With DFT (LDA), we obtain for YAlN2 in R-3m (remark: doubtful: the gap is so narrow that the bands may be inverted) a mean electron effective mass of 0.27 electron masses.
Calculations on CdSnO3 in Pnma (+2.25% uniaxial strain along [010], other dimensions held) with DFT (PBE) yield a mean electron effective mass of 0.13 electron masses.
With PBEsol+D3, we obtain for a two-dimensional crystal of GeSnI4 (-1.5% equibiaxial in-plane strain) a mean electron effective mass of 0.26 electron masses.
With SCAN, we obtain for PbSrHfSnO6 in Pmmm (external pressure of 12 GPa) a mean electron effective mass of 0.52 electron masses.
With DFT (PBE), we obtain for InGa3Al2N6 in Cm (uniaxial strain ∥ [010]: +2%) a mean electron effective mass of 0.18 electron masses.
With DFT (PBEsol), we obtain for LaYNb2O8 in C2 (shear strain of +2.25% between the [100] and [010] directions) a mean electron effective mass of 1.27 electron masses.
Calculations on AlN in P6_3/mmc (uniaxial strain ∥ [11-20]: -0.75%) with DFT (PBEsol) (remark: doubtful) yield a mean electron effective mass of 0.44 electron masses.
Calculations on ScLuAl2O6 in I-42m with DFT (LDA) yield a mean electron effective mass of 1.12 electron masses.